First-principles data

Pd-Ni-Sn compound Pd₂NiSn₄ (#166)
functional: MACE-MPA-0 (machine-learned potential)
bulk modulus: 84 GPa

Ba₄As (barium arsenide) (#221)
functional: PET-OMat-S (machine-learned potential)
bulk modulus: 15 GPa

PdNi3B2 (Fmm2)
functional: DFT (PBEsol)
bulk modulus: 266 GPa

Pd-Cu-Au compound PdCu₃Au (#8)
functional: PET-OMAD-S (machine-learned potential)
bulk modulus: 163 GPa

Sc-Zr-Pd compound Sc₃ZrPd₂ (#123)
functional: PET-OMat-S (machine-learned potential)
bulk modulus: 87 GPa

W₂P₃ (tungsten phosphide) (#12)
functional: PET-OMAD-S (machine-learned potential)
bulk modulus: 147 GPa

ordered Hf₀.₅Zr₀.₅N (#59)
functional: DFT (PBEsol)
bulk modulus: 271 GPa

Zr₅Ti₂N₇ (zirconium titanium nitride) (#139)
functional: HSEsol
bulk modulus: 288 GPa

ordered Ta₀.₅Nb₀.₅Ge₂ (#12)
functional: PET-OMat-S (machine-learned potential)
bulk modulus: 132 GPa

MgCdTeSe (#9)
functional: DFT (r2SCAN)
bulk modulus: 44 GPa

Li2BeGe (Imm2)
functional: DFT (r2SCAN)
bulk modulus: 61 GPa

Rh3Ga (Pm-3m)
functional: DFT (LDA)
bulk modulus: 264 GPa

CdZn4S4Se (I-4m2)
functional: Stillinger-Weber (force field)
bulk modulus: 78 GPa

Ca-Pd-Zn compound CaPd₂Zn₂ (#139)
functional: PET-OMat-S (machine-learned potential)
bulk modulus: 73 GPa

MgV₂O₂F₈ (#12)
functional: MACE-MPA-0+D3(BJ) (machine-learned potential)
bulk modulus: 16 GPa

CaSb₂O₄ (#12)
functional: SevenNet-l3i5 (machine-learned potential)
remark: doubtful: it relaxed to a cell whose proportions differ from the given one's by over 8%
bulk modulus: 22 GPa